Simulation summary

Crystal  Case  Theory  Remark  Result
bare W(110) surface  reaction HfCp(OMe)3 → HfC8H12O3* + H* + H* (in which further bonds part too; HfCp(OMe)3 = (cyclopentadienyl)trimethoxohafnium), 1.13 nm² cell  rev-vdW-DF2//r2SCAN+rVV10  not checked against measurements; other bonds change too  energy change of reaction from isolated reactants to adsorbed products -5.36 eV
H2O* + F* → HF* + OH* step on the (111) surface of Mo  -  RPBE//rev-vdW-DF2  not checked against measurements  reaction energy relative to isolated adsorbed species, without coadsorbate interactions 0.61 eV
bare Ru(0001)  reaction [C2H3O2]* + MoO2Cl2 → Cl* + [C2H3O2]MoO2Cl* at a full inhibitor layer of acetic acid (bound by AcOH → C2H3O2* + ½ H2; 7.6 per nm²), less one molecule per cell,, 1.57 nm² cell  r2SCAN+rVV10  not checked against measurements  energy change of reaction from isolated reactants to adsorbed products -0.98 eV
the reaction SiF2N(CH3)2* → N(CH3)2* + SiF2* on Ni-terminated δ-Ni2Si(100) (axes b < a < c)  -  optB88-vdW//rev-vdW-DF2  not checked against measurements  reaction energy relative to isolated adsorbed species, without coadsorbate interactions 0.64 eV
dissociation of adsorbed AlBrI into adsorbed AlBr and an adsorbed I atom on Al-terminated γ-TiAl(110)  -  RPBE//rev-vdW-DF2  this method puts whole depositions too far uphill  reaction energy relative to isolated adsorbed species, without coadsorbate interactions 0.13 eV
reaction CH2N* → HCN* + H* on Si-terminated ZrSi2(021) (axes c < a < b)  -  r2SCAN+rVV10//rev-vdW-DF2  not checked against measurements  reaction energy relative to isolated adsorbed species, without coadsorbate interactions 0.09 eV
a-TiO2 with a surface OH coverage of 4.1 per nm²  reaction Ru(dmbd)(CO)3 → Ru(dmbd)(CO)2* + CO (Ru(dmbd)(CO)3 = tricarbonyl(2,3-dimethylbutadiene)ruthenium), 1.46 nm² cell  r2SCAN+rVV10  not checked against measurements; one patch of a glass that a learned potential made  energy change of reaction from isolated reactants to adsorbed products 0.34 eV; ΔE_rxn (separated reactants → separated products) 0.63 eV; energy cost of desorbing the volatile by-product 0.29 eV
bare Cu(111) surface  reaction HfCl4 → HfCl3* + Cl*, 0.88 nm² cell  r2SCAN+rVV10  not checked against measurements  energy change of reaction from isolated reactants to adsorbed products -1.19 eV
TaBr3(ads) → TaBr2(ads) + Br(ads) on Al-terminated Al3Ta(110)  -  optB88-vdW//rev-vdW-DF2  this method puts whole depositions too far uphill  reaction energy relative to isolated adsorbed species, without coadsorbate interactions -0.09 eV
reaction NH3* + F* → NH2* + HF* on Rh(111) precovered with 6.0 N per nm²  1.01 nm² cell  RPBE//rev-vdW-DF2  not checked against measurements; the layer rearranges into a lower form than its reference; the layer has a lower arrangement that the search missed  reaction energy relative to isolated adsorbed species, without coadsorbate interactions 0.40 eV
methylated amorphous SiO2 (a model of SiOCH), with 2.8 Si-CH3 and 1.4 OH per nm², carrying the product of C-H* + RuO4 → C-(RuO4·H)*  reaction RuO2(OH)(μ-O)* + H2 → (RuO2(OH)(μ-O)·H2)* (with its H-H bond parted), 1.45 nm² cell  optB88-vdW//r2SCAN+rVV10  not checked against measurements; one patch of a glass that a learned potential made; the slab may have a lower form  ΔE_r for forming the adsorbed products from the non-interacting reactants, with the surface annealed -1.29 eV
dissociation of adsorbed (CH3)3CN to adsorbed CH3C(CH3)N and CH3 on N-terminated ε-TaN(10-11)  -  r2SCAN+rVV10//rev-vdW-DF2  not checked against measurements  reaction energy relative to isolated adsorbed species, without coadsorbate interactions -0.18 eV
loss of one H atom from adsorbed CH3C(N)NH2 to the Co(0001) surface, leaving CH3C(N)NH* and H*  -  r2SCAN+rVV10//rev-vdW-DF2  not checked against measurements  reaction energy relative to isolated adsorbed species, without coadsorbate interactions -0.33 eV
HCOOH(ads) → COOH(ads) + H(ads) on Ir(111) at a F precoverage of 11.6 nm⁻²  1.03 nm² cell  optB88-vdW//rev-vdW-DF2  not checked against measurements  reaction energy relative to isolated adsorbed species, without coadsorbate interactions -0.18 eV
surface reaction CH3CNCH3* → CH3NCCH2* + H* on the Si-terminated IrSi(011) surface (axes b < a < c)  -  RPBE//rev-vdW-DF2  not checked against measurements  reaction energy relative to isolated adsorbed species, without coadsorbate interactions 0.45 eV
Si(001)-(2×1), otherwise clean, 1 subsurface P atom under the site  reaction SiH2* → SiH* + H* (decomposition of an adsorbed fragment; the group's H moves to a surface Si atom that is two bonds from its site) bridging the two atoms of one dimer (Si and Si), 2.36 nm² cell  r2SCAN+rVV10  not checked against measurements  E_rxn -0.18 eV
the reaction Ti(N(CH3)2)2Cl2* + SiCl3* → Ti(N(CH3)2)2Cl* + SiCl4* on Si-terminated C54-TiSi2(111)  -  RPBE//rev-vdW-DF2  this method puts whole depositions too far uphill  reaction energy relative to isolated adsorbed species, without coadsorbate interactions 0.53 eV
amorphous Y2Si2O7  reaction Y-O + H2O → Y-OH + H-O of one molecule with one Y-O bond, at one 2.32 Å bond picked for a low transition state, with the attacked Y bonded to 8 O, and the leaving O to 1 Si and 2 Y at angles of 100° and 163° to the bond  r2SCAN+rVV10  this method missed its lab check on reaction energies; a learned potential made the glass; other bonds change too; the search is unsure in glasses with a metal; the attacked bond doesn't fully break  ΔE_r with respect to the isolated gas molecule and the empty glass host (exothermic if < 0) -1.49 eV
β-Si3N4(0001) surface with 6.0 NH2/nm² and 6.0 NH/nm²  reaction N-H* + ZrCl4 → N-ZrCl3* + HCl (first ligand exchange), 1.50 nm² cell  rev-vdW-DF2//r2SCAN+rVV10  not checked against measurements  ΔE_rxn from the separated reactants to the separated products -0.06 eV; ΔE_rxn from the separated reactants to the separated products, at the most favourable site found -0.56 eV; ΔE_rxn from the separated reactants to the adsorbed products, prior to desorption -0.44 eV; energy needed to release the adsorbed product into the gas phase 0.39 eV
the reaction C2H5* → CH3CH* + H* on Al-terminated Al3Ti(110)  -  rev-vdW-DF2  not checked against measurements  reaction energy relative to isolated adsorbed species, without coadsorbate interactions 0.23 eV
clean TiN(100)  reaction HfCl4 → HfCl3* + Cl* at a full inhibitor layer of trimethoxy(propyl)silane (bound by Si(nPr)(OMe)3 → SiC5H13O2* + CH3O*; 1.7 per nm²), 1.78 nm² cell  rev-vdW-DF2//r2SCAN+rVV10  not checked against measurements  energy change of reaction from isolated reactants to adsorbed products -2.22 eV
a-HfO2 with a surface OH coverage of 6.7 per nm²  reaction O-H* + Hf(OtBu)4 → O-Hf(OtBu)3* + tBuOH (Hf(OtBu)4 = tetrakis(tert-butoxo)hafnium) at a full inhibitor layer of aniline (bound by aniline + OH* → C6H6N* + H2O; 4.2 per nm²), 1.19 nm² cell  rev-vdW-DF2//r2SCAN+rVV10  not checked against measurements; a surface atom is drawn up, over an unknown barrier; one patch of a glass that a learned potential made  energy change of reaction from isolated reactants to adsorbed products 1.31 eV
Cu2O(100) with a bridging OH density of 5.6 nm⁻², as a model of the native oxide on Cu  reaction O-H* + MoCl5 → O-MoCl4* + HCl at a full inhibitor layer of acetylacetone (enol) (bound by Hacac + OH* → C5H7O2* + H2O; 2.8 per nm²), less one molecule per cell,, 1.43 nm² cell  optB88-vdW//r2SCAN+rVV10  not checked against measurements  ΔE_rxn (separated reactants → separated products) -1.51 eV
H-terminated Ge(001)-(2×1)  reaction Si (second layer) + Ge (top layer) → Si (top layer) + Ge (second layer) (direct exchange between the top two layers; the two bonded atoms swap places directly, with no adatom or vacancy to help), 2.56 nm² cell  rev-vdW-DF2//r2SCAN+rVV10  not checked against measurements  E_rxn -0.13 eV